Computed values

We ran binary-encounter-Bethe (BEB) theory on Hartree-Fock orbitals with an ωB97M-V threshold on gaseous Mo(NtBu)2F2 (name: bis(tert-butylimido)difluoromolybdenum) (remark: not checked against measurements; Hartree-Fock's electronic state may differ from DFT's) and found that its maximum total ionisation cross section by electron impact is 28.8 Å² and its electron energy at the ionization cross section maximum is 84 eV. When gaseous PH(CF3) (name: hydrido(trifluoromethyl)phosphorus) is calculated with binary-encounter-Bethe (BEB) theory on Hartree-Fock orbitals with an ωB97M-V threshold (remark: not checked against measurements), the maximum total ionisation cross section by electron impact is 7.44 Å² and the electron energy at the ionization cross section maximum is 97 eV. When gaseous SnMe2Br (name: bromodimethyltin) is calculated with binary-encounter-Bethe (BEB) theory on Hartree-Fock orbitals with an ωB97M-V threshold (remark: not checked against measurements), the maximum total ionisation cross section by electron impact is 14.1 Å² and the electron energy at the ionization cross section maximum is 62 eV. We ran binary-encounter-Bethe (BEB) theory on Hartree-Fock orbitals with an ωB97M-V threshold on gaseous ReO(OH) (name: hydroxooxorhenium) (remark: not checked against measurements; Hartree-Fock's electronic state may differ from DFT's) and found that its maximum total ionisation cross section by electron impact is 7.95 Å² and its electron energy at the ionization cross section maximum is 84 eV. We ran binary-encounter-Bethe (BEB) theory on Hartree-Fock orbitals with an ωB97M-V threshold on gaseous SnOF2 (name: difluorooxotin) and found that its maximum total ionisation cross section by electron impact is 6.37 Å². We ran binary-encounter-Bethe (BEB) theory on Hartree-Fock orbitals with an ωB97M-V threshold on gaseous Co(MeCp)H (name: hydrido(methylcyclopentadienyl)cobalt) (remark: not checked against measurements; its ionization threshold is unsure; Hartree-Fock's electronic state may differ from DFT's) and found that its maximum total ionisation cross section by electron impact is 16.2 Å² and its electron energy at the ionization cross section maximum is 77 eV. When gaseous CrO2 (name: chromium dioxide) is calculated with binary-encounter-Bethe (BEB) theory on Hartree-Fock orbitals with an ωB97M-V threshold (remark: not checked against measurements; its ionization threshold is unsure; Hartree-Fock's electronic state may differ from DFT's), the maximum total ionisation cross section by electron impact is 5.40 Å² and the electron energy at the ionization cross section maximum is 107 eV. When gaseous RuF2(NH2) (name: amidodifluororuthenium) is calculated with binary-encounter-Bethe (BEB) theory on Hartree-Fock orbitals with an ωB97M-V threshold (remark: not checked against measurements; Hartree-Fock's electronic state may differ from DFT's; a ground state's spin is unsure), the maximum total ionisation cross section by electron impact is 8.68 Å² and the electron energy at the ionization cross section maximum is 102 eV. We ran binary-encounter-Bethe (BEB) theory on Hartree-Fock orbitals with an ωB97M-V threshold on gaseous CHF2Cl (name: chlorodifluoromethane) and found that its maximum total ionisation cross section by electron impact is 6.52 Å². We ran binary-encounter-Bethe (BEB) theory on Hartree-Fock orbitals with an ωB97M-V threshold on gaseous ZnEt(NEt2) (name: (diethylamido)(ethyl)zinc) (remark: not checked against measurements) and found that its maximum total ionisation cross section by electron impact is 21.5 Å² and its electron energy at the ionization cross section maximum is 76 eV. We ran binary-encounter-Bethe (BEB) theory on Hartree-Fock orbitals with an ωB97M-V threshold on gaseous MoO(NH2)2 (name: diamidooxomolybdenum) (remark: not checked against measurements; Hartree-Fock's electronic state may differ from DFT's; a ground state's spin is unsure) and found that its maximum total ionisation cross section by electron impact is 11.4 Å² and its electron energy at the ionization cross section maximum is 80 eV. When gaseous Hf(SMe)4 (name: tetrakis(methanethiolato)hafnium) is calculated with binary-encounter-Bethe (BEB) theory on Hartree-Fock orbitals with an ωB97M-V threshold (remark: not checked against measurements; Hartree-Fock's electronic state may differ from DFT's), the maximum total ionisation cross section by electron impact is 30.1 Å² and the electron energy at the ionization cross section maximum is 66 eV. When gaseous BiI2 (name: bismuth diiodide) is calculated with binary-encounter-Bethe (BEB) theory on Hartree-Fock orbitals with an ωB97M-V threshold (remark: not checked against measurements), the maximum total ionisation cross section by electron impact is 15.6 Å² and the electron energy at the ionization cross section maximum is 51 eV. When gaseous SiH3(nBu) (name: butylsilane) is calculated with binary-encounter-Bethe (BEB) theory on Hartree-Fock orbitals with an ωB97M-V threshold (remark: not checked against measurements), the maximum total ionisation cross section by electron impact is 14.9 Å² and the electron energy at the ionization cross section maximum is 71 eV. We ran binary-encounter-Bethe (BEB) theory on Hartree-Fock orbitals with an ωB97M-V threshold on gaseous Htriaz (name: 1,3-diisopropyltriazene) and found that its maximum total ionisation cross section by electron impact is 21.2 Å². When gaseous C2Cl4 (name: tetrachloroethylene) is calculated with binary-encounter-Bethe (BEB) theory on Hartree-Fock orbitals with an ωB97M-V threshold, the maximum total ionisation cross section by electron impact is 15.0 Å². When gaseous 1,3-C4H6 (name: 1,3-butadiene) is calculated with binary-encounter-Bethe (BEB) theory on Hartree-Fock orbitals with an ωB97M-V threshold, the maximum total ionisation cross section by electron impact is 9.45 Å². We ran binary-encounter-Bethe (BEB) theory on Hartree-Fock orbitals with an ωB97M-V threshold on gaseous CHF2CF2CHF2 (name: 1,1,2,2,3,3-hexafluoropropane) (remark: its ionization threshold is unsure) and found that its maximum total ionisation cross section by electron impact is 10.2 Å². When gaseous AlCl(PH3) (name: chloro(phosphine)aluminium) is calculated with binary-encounter-Bethe (BEB) theory on Hartree-Fock orbitals with an ωB97M-V threshold (remark: not checked against measurements), the maximum total ionisation cross section by electron impact is 11.7 Å² and the electron energy at the ionization cross section maximum is 58 eV. We ran binary-encounter-Bethe (BEB) theory on Hartree-Fock orbitals with an ωB97M-V threshold on gaseous Rh(MeCp)(CO) (name: carbonyl(methylcyclopentadienyl)rhodium) (remark: not checked against measurements; Hartree-Fock's electronic state may differ from DFT's; a ground state's spin is unsure) and found that its maximum total ionisation cross section by electron impact is 21.5 Å² and its electron energy at the ionization cross section maximum is 78 eV. We ran binary-encounter-Bethe (BEB) theory on Hartree-Fock orbitals with an ωB97M-V threshold on gaseous SiMe2(OMe)2 (name: dimethoxydimethylsilane) (remark: not checked against measurements) and found that its maximum total ionisation cross section by electron impact is 16.8 Å² and its electron energy at the ionization cross section maximum is 80 eV. We ran binary-encounter-Bethe (BEB) theory on Hartree-Fock orbitals with an ωB97M-V threshold on gaseous SeH(SiMe3) (name: hydrido(trimethylsilyl)selenium) (remark: not checked against measurements) and found that its maximum total ionisation cross section by electron impact is 16.5 Å² and its electron energy at the ionization cross section maximum is 66 eV. We ran binary-encounter-Bethe (BEB) theory on Hartree-Fock orbitals with an ωB97M-V threshold on gaseous SnCl3I (name: trichloroiodotin) (remark: not checked against measurements) and found that its maximum total ionisation cross section by electron impact is 17.0 Å² and its electron energy at the ionization cross section maximum is 64 eV. We ran binary-encounter-Bethe (BEB) theory on Hartree-Fock orbitals with an ωB97M-V threshold on gaseous GeMe2(vinyl) (name: dimethyl(vinyl)germanium) (remark: not checked against measurements) and found that its maximum total ionisation cross section by electron impact is 14.5 Å² and its electron energy at the ionization cross section maximum is 68 eV.